Computed values

Crystal; Symmetry; Case; Functional; Remark; Result
RhB; P63/mmc; -; r²SCAN; without LO-TO splitting; top optical phonon 566 cm-1
Li2ZnBr3Cl; Cm; -; GGA-PBEsol; -; "mean electronic relative permittivity 3.067; long-wavelength refractive index (mean over directions) 1.751"
TiNbGaC; P-6m2; -; LDA; -; density of states within about 0.2 eV of the Fermi level 0.300 states/eV per atom
antifluorite Mg2Si; -; +2% uniaxial strain along [111], other dimensions held; PET-OMat-S (machine-learned potential); -; "energy relative to the unstrained cell 3.121 meV/atom; uniaxial stress, positive in tension 2.186 GPa"